Calculated properties

| compound | space group | observed | theory | result |
|---|---|---|---|---|
| MgSi₂ | P4₃32 | - | r2SCAN | theoretical density 2.31 g/cm³; energy relative to the most stable decomposition products 343 meV atom⁻¹; cohesive energy (E_coh) 3.44 eV atom⁻¹; DOS at EF 0.34 per eV per atom |
| Ca2Pt2Ga | C2/c | - | r2SCAN | theoretical density 8.51 g/cm³; energy relative to the most stable decomposition products -59 meV atom⁻¹; cohesive energy (E_coh) 4.72 eV atom⁻¹; DOS at EF 0.30 per eV per atom |
| Ba6Ni5O15 | R32 | - | r2SCAN | theoretical density 6.22 g/cm³; energy relative to the most stable decomposition products 11 meV atom⁻¹; cohesive energy (E_coh) 5.03 eV atom⁻¹ |
| zinc-blende GaAs | F-43m | density 5.32 g/cm³ (cubic, 298 K), cohesive energy 156 kcal/mol, or 3.38 eV per atom (four-coordinate structure) | r2SCAN | theoretical density 5.28 g/cm³; energy relative to the most stable decomposition products -454 meV atom⁻¹; cohesive energy (E_coh) 3.31 eV atom⁻¹ |